Calculations on orthorhombic CaMg2Pt in Pnma, No. 62 with r2SCAN yield a magnetic moment per atom of 0.00 μB per atom.